DFT results

Calculations on the gas-phase dissociation ZnMe(SMe)⁺ → ZnMe + SMe⁺ with ωB97M-V//ωB97X-D3(BJ) (remark: not checked against measurements) yield a dissociation energy D_0 of 4.04 eV.

Calculations on the gas-phase dissociation AsH2(OiPr)⁻ → AsH(OiPr) + H⁻ with ωB97M-V//ωB97X-D3(BJ) (remark: not checked against measurements; the ion is at best metastable) yield a dissociation energy D_0 of 1.82 eV.

With ωB97M-V//ωB97X-D3(BJ), we obtain for the gas-phase dissociation Mo(iPrCp)H⁺ → Mo(iPrCp) + H⁺ (remark: not checked against measurements; a ground state's spin is unsure) a dissociation energy D_0 of 10.59 eV.

With ωB97M-V//ωB97X-D3(BJ), we obtain for the gas-phase dissociation Hf(NMe2)2(OMe)⁺ → Hf(NMe2)2 + OCH3⁺ (rearranged) (remark: not checked against measurements) a dissociation energy D_0 of 6.56 eV.